WMoS4 (Amm2) by r²SCAN+rVV10 => field gradient Vzz (W) -18.9 ×10²¹ V/m², field gradient's asymmetry (W) 0.03, field gradient Vzz (Mo) -7.07 ×10²¹ V/m², field gradient's asymmetry (Mo) 0.18, quadrupole coupling size (Mo) 3.76 MHz, highest NQR line (Mo) 1.12 MHz
AgTi₄S₈ (C2/m, #12) by DFT (r2SCAN) => field gradient Vzz (Ag) -1.75 ×10²¹ V/m², field gradient's asymmetry (Ag) 0.51
K₂CaSi₄O₁₀ (P1̄, #2) by DFT (r2SCAN) => field gradient Vzz (Ca) 3.57 ×10²¹ V/m², field gradient's asymmetry (Ca) 0.58, quadrupole coupling size (Ca) 3.52 MHz, highest NQR line (Ca) 0.728 MHz
Ti5In2C3 (R-3m) by DFT (r2SCAN) => field gradient Vzz (In) -23.3 ×10²¹ V/m², field gradient's asymmetry (In) 0.00, quadrupole coupling size (In) 435 MHz, highest NQR line (In) 72.6 MHz
La3Ag3Bi4 (I-43d) by r²SCAN+rVV10 => field gradient Vzz (La) 2.81 ×10²¹ V/m², field gradient's asymmetry (La) 0.00, quadrupole coupling size (La) 14.0 MHz, highest NQR line (La) 3.00 MHz, field gradient Vzz (Ag) -2.49 ×10²¹ V/m², field gradient's asymmetry (Ag) 0.00
Sc₄CON₂ (I4/mmm, #139) by DFT (r2SCAN) => field gradient Vzz (N) 0.19 ×10²¹ V/m², field gradient's asymmetry (N) 0.00, quadrupole coupling size (N) 0.093 MHz, highest NQR line (N) 0.070 MHz
GaSiTe3 (C2/m) by r²SCAN+rVV10 => field gradient Vzz (Ga) -4.28 ×10²¹ V/m², field gradient's asymmetry (Ga) 0.02, quadrupole coupling size (Ga) 17.7 MHz, highest NQR line (Ga) 8.84 MHz, field gradient Vzz (Si) -0.31 ×10²¹ V/m², field gradient's asymmetry (Si) 0.99
PtRhO₄ (I4₁md, #109) by DFT (r2SCAN) => field gradient Vzz (Rh) 5.17 ×10²¹ V/m², field gradient's asymmetry (Rh) 0.90
Cs₃Th₂PuSe₆ (C2/m, #12) by r²SCAN+rVV10 => field gradient Vzz (Th) 6.84 ×10²¹ V/m², field gradient's asymmetry (Th) 0.01, quadrupole coupling size (Th) 515 MHz, highest NQR line (Th) 154 MHz
RbKTe2 (P-62m) by r²SCAN+rVV10 => field gradient Vzz (Rb) -0.24 ×10²¹ V/m², field gradient's asymmetry (Rb) 0.66, quadrupole coupling size (Rb) 0.779 MHz, highest NQR line (Rb) 0.416 MHz, field gradient Vzz (K) 0.02 ×10²¹ V/m², field gradient's asymmetry (K) 0.90
Bi₄As₃Se (Pm, #6) by r²SCAN+rVV10 => field gradient Vzz (Se) 6.28 ×10²¹ V/m², field gradient's asymmetry (Se) 0.29
Sr2CuO2Br2 (I4/mmm) by r²SCAN+U+rVV10 => field gradient Vzz (Sr) 0.95 ×10²¹ V/m², field gradient's asymmetry (Sr) 0.00, quadrupole coupling size (Sr) 7.02 MHz, highest NQR line (Sr) 1.17 MHz, field gradient Vzz (Cu) -10.0 ×10²¹ V/m², field gradient's asymmetry (Cu) 0.00